Simulation summary

At the r2SCAN molecular dynamics level, one impact of a neutral 25 eV Ar atom on α-quartz SiO2(0001) with 9.7 geminal silanols per nm², after 9.7 exchanges per nm² of OH for Cl (incident along the normal, aimed at a point 0.1 Å from the highest Si atom, on a line that passes 1.31 Å from Cl 1.5 Å above the top and 0.10 Å from Si at the top, slab at 0 K, at the moment of the greatest force on the projectile) (remark: one trajectory, not a mean) shows a net force on the projectile of 20.7 eV/Å, a projectile distance to the closest chlorine atom of 1.90 Å, an instantaneous penetration depth of the projectile from the topmost host atom (negative above it) of -2.56 Å and a projectile kinetic energy of 14.94 eV.